Calculated properties

crystal & space group & functional & computed E$_{g}$ [eV] \\
\hline
tetragonal ordered Mg$_{0.5}$Zn$_{0.5}$BeS$_{2}$ & P$\bar{4}$2m, no. 111 & DD-RSH-CAM & 4.90 \\